Simulation summary

With transition-state theory on rev-vdW-DF2//r2SCAN+rVV10, we obtain for the reaction [C2H5O]* + Mo(NtBu)2(NMe2)2 → NMe2* + [C2H5O]Mo(NtBu)2(NMe2) (Mo(NtBu)2(NMe2)2 = bis(tert-butylimido)bis(dimethylamido)molybdenum) at a full inhibitor layer of ethanol (bound by EtOH + OH* → C2H5O* + H2O; 5.4 per nm²) on amorphous Al2O3 with 7.2 OH per nm² (1.11 nm² cell, gas at 10 Pa) (remark: not checked against measurements; from a constrained structure, not a true saddle; in the adsorbed product the ligand only bridges to the surface; one patch of a glass that a learned potential made; the constraint may raise the top; the products lie above the transition state; the slab has a lower form; with estimated vibrations) a log10 of the reverse rate constant in s⁻¹ (250 °C) of 9.2.
Calculations on the reaction O-H* + HfCp(NMe2)3 → O-Hf(C5H5)(NMe2)2* + HNMe2 (HfCp(NMe2)3 = (cyclopentadienyl)tris(dimethylamido)hafnium) at a full inhibitor layer of CF3COOH (bound by CF3COOH + OH* → C2O2F3* + H2O; 4.2 per nm²) on amorphous HfO2 surface bearing 6.7 OH groups per nm² (1.19 nm² cell, gas at 10 Pa) with transition-state theory on optB88-vdW//r2SCAN+rVV10 (remark: not checked against measurements; a surface atom is drawn up, over an unknown barrier; an unconfirmed saddle; one patch of a glass that a learned potential made; with estimated vibrations) yield a log10 of the reverse rate constant in s⁻¹ (250 °C) of 4.9.